DFT results

rhombohedral magnesium mercury sulfide (MgHgS₂) (R3̄m) by WC → ΔEf -0.80 eV per atom
monoclinic scandium aluminum nitride (ScAlN₂) (C2/m) by DFT-PBEsol → ΔEf -1.60 eV per atom
tetragonal scandium silver gallium sulfide (ScAg₂GaS₄) (I4̄) by DFT-PBEsol → ΔEf -0.82 eV per atom
monoclinic HfSnGe₂O₈ (Cm) by DFT (r2SCAN) → ΔEf -2.22 eV per atom
CaCdYZn (P4mm) by PET-OMat-S (machine-learned potential) → ΔEf -0.34 eV per atom
trigonal CoNi₃Pd₂ intermetallic (P3m1) by DFT-PBEsol → ΔEf 0.08 eV per atom
tetragonal magnesium copper vanadium telluride (MgCu₂VTe₄) (I4̄2m) by DFT-PBEsol → ΔEf -0.17 eV per atom
rhombohedral indium scandium nitride (In₂Sc₃N₅) (R3m) by DFT (r2SCAN) → ΔEf -1.15 eV per atom
Ti4N5 (I4/m) by DFT (LDA) → ΔEf -1.99 eV per atom
tetragonal Nb₂IrZn intermetallic (P4/mmm) by SevenNet-0 (machine-learned potential) (remark: doubtful: it relaxed to a cell whose proportions differ from the given one's by over 8%) → ΔEf -0.20 eV per atom
ScCuSn (P63mc) by hybrid DFT (HSE06) → ΔEf -0.63 eV per atom
rhombohedral Ti₃Mo₃IrCu intermetallic (R3) by N12 → ΔEf -0.24 eV per atom
TlCu2InCl6 (R-3) by SCAN (remark: doubtful: it includes the strain energy of another functional's geometry) → ΔEf -0.97 eV per atom
In4GaP3As2 (Imm2) by WC (remark: doubtful: it includes the strain energy of another functional's geometry) → ΔEf -0.21 eV per atom
AgGa3As2S2 (P-4m2) by DFT-PBEsol → ΔEf -0.38 eV per atom
Hf3NbAl2C2 (P3m1) by DFT-PBEsol → ΔEf -0.70 eV per atom